DFT results

r2SCAN+rVV10 gives the reaction MoF6 → MoF5* + F* (dissociative adsorption) on bare α-Al2O3(0001) (1.37 nm² cell) (remark: this method missed its lab check on barriers; a barrierless path may exist; a lower path may exist; the path was followed in a higher electronic state; the saddle covers only part of the step; the saddle may be that of another motion; the surface has already gained unpaired spins) an activation barrier (from the adsorbed state) of 0.88 eV.
transition-state theory on rev-vdW-DF2//r2SCAN+rVV10 gives the reaction ethanedithiol → C2H5S2* + H* (by S-H scission; ethanedithiol = 1,2-ethanedithiol) on clean W(110) (1.13 nm² supercell, gas pressure 10 Pa) (remark: this method missed its lab check on sticking probabilities; with estimated vibrations) a log10 of the rate constant of the reaction from the adsorbed state in s⁻¹ (250 °C) of 11.0.
PBEsol predicts that a pseudomorphic Zr film on Hf(0001) (remark: the same calculation in r2SCAN+rVV10 missed its lab check on wetting) has an energy per atom to add monolayer 1 from the unstrained bulk metal (negative if it wets) of -0.08 eV, an energy per atom to add monolayer 2 from the unstrained bulk metal of 0.02 eV, an energy per atom to add monolayer 3 from the unstrained bulk metal of -0.01 eV, a change in surface energy from the first monolayer, against the bulk metal of -0.15 J/m², a binding energy per atom of the first monolayer against free atoms (positive if bound) of 6.87 eV and an energy per atom to bury the first monolayer under the substrate's top layer of 0.11 eV.
transition-state theory on optB88-vdW//r2SCAN+rVV10 predicts that MoO2Cl2 adsorbed on a full inhibitor layer of aniline (bound by aniline → aniline*; 1.8 per nm²) on clean Pt(111) (1.67 nm² supercell, gas pressure 10 Pa) (remark: not checked against measurements; with estimated vibrations) has a log10 of the equilibrium fractional coverage by the intact molecule, ignoring reactions (400 °C) of -4.3.
dielectric-dependent range-separated hybrid r2SCAN predicts that the In adatom defect in free-standing monolayer MoS$_{2}$ (2H phase) has a most stable charge with Fermi level in mid gap of 1 e, a highest stable charge of 1 e and a lowest stable charge of 0.00 e.
r²SCAN predicts that a freestanding [2$\bar{1}$$\bar{1}$0]-oriented nanowire, 0.92 nm in diameter, of TaN (space group P$\bar{6}$m2, no. 187) (18-atom Ta$_{9}$N$_{9}$ repeat unit) (remark: not checked against measurements; magnetic here, unlike the bulk, perhaps spuriously) has an excess energy over the bulk crystal (0 K) of 0.990 eV/atom and an excess energy per nominal surface area (0 K) of 3.37 J/m².
scalar-relativistic LDA gives an isolated Rh⁰–Ag⁰ atom pair (b = 0 trajectory on the lowest electronic state found, as a function of relative translational energy) (remark: not checked against measurements) a distance of closest approach (at 1000 eV) of 0.697 Å and a distance of closest approach (at 3000 eV) of 0.501 Å.
PBEsol ΔSCF on r2SCAN+rVV10 geometries gives a C atom (in C4H12N2Si; bonded to 3 H and N; one of 4 alike) of the adsorbed product of the step O-SiH(NMe2)2* + H → O-Si(NMe2)2* + H2 (earlier: SiH(NMe2)3 binds at O-H and loses NMe2 as HNMe2) on α-cristobalite SiO$_{2}$(101) with 4.9 Q³ silanols/nm² (surface coverage 0.61 nm⁻²) (remark: its lab check passed, but had no case like this; the product may have lower forms) a core-level C 1s binding energy (from the vacuum level of the adsorbate-free surface, calibrated to one measured line) of 291.05 eV.
CCSD(T)//ωB97X-D3(BJ) predicts that the protonolysis reaction AlCl₃(g) + HCOOH(g) → Al(HCOO)Cl₂(g) + HCl(g) (remark: the same calculation in ωB97M-V missed its lab check on activation energies) has an activation enthalpy at 298 K (from separated reactants, singlet path) of -27.5 kJ/mol.
r2SCAN-D4/SMD//B3LYP-D4 predicts that the aqueous cleavage of the Si-O bond of SiF3-OAs(OH)2 (a cluster model of arsenic-doped oxide) by HF with H3O⁺ (3 further explicit waters, etchant at 1 mol/L, its parts already together, associative path) (remark: this method missed its lab check) has a Gibbs energy of the third intermediate relative to the separated reactants (adduct, 25 °C) of 6.5 kJ/mol, a Gibbs energy of the fourth transition state relative to the separated reactants (Si-O breaks, 25 °C) of 18.3 kJ/mol and a Gibbs energy of the product complex relative to the separated reactants (25 °C) of 0.6 kJ/mol.
rev-vdW-DF2 gives CCHCH$_{2}$CCCH$_{2}$CHC* on Ir(211) a net Bader charge on the adsorbate of -0.90 e, a work function change on adsorption (one adsorbate per 1.09 nm²) of -0.82 eV and a highest harmonic wavenumber of the adsorbate of 3019 cm-1.
ωB97M-V//ωB97X-D3(BJ) gives gaseous IrO2(OH) (name: hydroxodioxoiridium) a change in the cation's energy on relaxing from the neutral's geometry of -0.41 eV and a change in the anion's energy on relaxing from the neutral's geometry of -0.37 eV.
HSE06 predicts that Va$_{O}$-Va$_{O}$ in hafnon (HfSiO$_{4}$) (charge -1, spin 1/2, about C1 symmetry, nucleus: O with 1 Si at 1.70 Å and 2 Hf at 2.09 to 2.22 Å, 4.15 Å from the atom with the most spin) (remark: this charge is never the stable one) has a principal ¹⁷O hyperfine value (smallest in size) of -15.2 MHz, a principal ¹⁷O hyperfine value (middle in size) of -15.5 MHz, a principal ¹⁷O hyperfine value (largest in size) of -19.6 MHz and a core-polarization part of the isotropic ¹⁷O hyperfine coupling of 0.74 MHz.
r2SCAN with semicore states predicts that an O atom (bonded to 2 In and 1 Ga at 1.81 to 2.14 Å) in amorphous indium-gallium oxide (2:1 In:Ga) (pristine structure from quench run 2) (remark: such values missed their lab check; a learned potential made the glass) has a quadrupole coupling C_Q of ¹⁷O of 5.84 MHz.
RPBE-D3//r2SCAN+rVV10 predicts that SiMe3Cl adsorbed on hydroxylated monoclinic HfO2(001), with 7.6 bridging OH per nm² (coverage 0.95 per nm², reacted: split into SiC3H9 (on O) and Cl (on Hf), 1 Si-Cl bond opened) (remark: not checked against measurements; other products may be lower) has a reactive adsorption energy from the gas (negative if exothermic) of -0.94 eV.
r2SCAN with spin–orbit coupling gives Y3Cu4Si4 (space group Immm) (r2SCAN structure, axes a < b < c) a product ρλ of resistivity and mean free path (constant mean free path, along a) of 21.6 ×10⁻¹⁶ Ω m², a product ρλ of resistivity and mean free path (constant mean free path, along b) of 30.1 ×10⁻¹⁶ Ω m², a product ρλ of resistivity and mean free path (constant mean free path, along c) of 49.9 ×10⁻¹⁶ Ω m² and a product ρλ of resistivity and mean free path (constant mean free path, from the conductivity's mean over directions) of 30.1 ×10⁻¹⁶ Ω m².
RPBE//rev-vdW-DF2 gives the formation of surface-bound Al(Me-amd) and CH$_{3}$CH(CH$_{2}$)CH$_{3}$ species from adsorbed Al(CH$_{3}$CH(CH$_{2}$)CH$_{3}$)(Me-amd) on the Al/Rh-terminated RhAl(110) facet (Me-amd: N,N'-dimethylacetamidinate) (remark: this method puts whole depositions too far uphill) a reaction energy (each species adsorbed separately) of -0.30 eV.
RPBE//rev-vdW-DF2 predicts that Mo(NH)F* dissociation to MoF* + NH* on β-Mo$_{2}$N(001) (Mo/N termination) (remark: this method puts whole depositions too far uphill) has a reaction energy (each species adsorbed separately) of 0.44 eV.
scalar-relativistic r2SCAN predicts that an isolated Mg⁰–Mo⁰ atom pair (b = 0 trajectory on the lowest electronic state found, as a function of relative translational energy) (remark: not checked against measurements) has a distance of closest approach (at 1 eV) of 2.204 Å, a distance of closest approach (at 3 eV) of 1.966 Å, a distance of closest approach (at 10 eV) of 1.603 Å, a distance of closest approach (at 30 eV) of 1.293 Å, a distance of closest approach (at 100 eV) of 0.993 Å and a distance of closest approach (at 300 eV) of 0.724 Å.
r²SCAN predicts that the 12 O atoms (those within 4 Å of the defect) at an O vacancy (charge 0; the missing O was bonded to 2 In and 1 Ga; nearest metals In at 1.4 Å, Ga at 1.7 Å, In at 2.2 Å, Ga at 3.7 Å and Ga at 3.7 Å) in InGaZnO$_{4}$ with an amorphous structure (remark: not checked against measurements; a learned potential made the glass) has a mean initial-state O 1s binding-energy shift (relative to the same atoms without the defect) of 0.12 eV.
HSE06 (relaxed in HSE06) predicts that Cl occupying the oxygen site in amorphous 10:1:1 In-Ga-Zn oxide (O site originally coordinated by three In (2.08, 2.11, 2.52 Å) and one Zn (2.09 Å)) (remark: a learned potential made the glass; not checked against measurements; one site in one model; may include the glass's own relaxation; includes a lasting rearrangement of the glass) has a transition level below conduction band (+1/-1) of -1.47 eV.
r²SCAN gives an O atom (bonded to 3 In and 1 Ga; 2.72 Å from the defect) at an O vacancy holding two H (charge 0; as two H on metals; the missing O was bonded to 1 In and 2 Ga; nearest metals Ga at 1.9 Å, Ga at 2.0 Å, In at 2.3 Å, In at 3.2 Å and Ga at 3.2 Å) in amorphous indium-gallium oxide (3:1 In:Ga) (remark: not checked against measurements; a learned potential made the glass; with the core hole its sign may differ) an initial-state O 1s binding-energy shift (relative to its element's mean in the defect-free film) of -0.22 eV and an initial-state O 1s binding-energy shift (relative to the same atom without the defect) of 0.04 eV.
LC-ωPBE-D3(BJ)/SMD//B3LYP-D4 gives the aqueous cleavage of the Ge-Ge bond of Ge(GeH3)(OH)2-GeH3 (a cluster model of germanium) by HCl (3 further explicit waters, etchant at 1 mol/L, its parts already together, direct path with no adduct) (remark: this method missed its lab check; the change with temperature is unreliable; ωB97M-V's barriers for Ge and SiGe are far above those from measured etch rates) a log10 of the Eyring rate per bond in s⁻¹ (80 °C, 1 mol/L of preassociated etchant) of -9.6.
rev-vdW-DF2 gives the reaction Al(CH3CH(CH2)CH3)* → Al* + CH3CH(CH2)CH3* on Al-terminated γ-TiAl(110) (remark: this method missed its lab check) an activation barrier from the adsorbed reactant of 1.23 eV.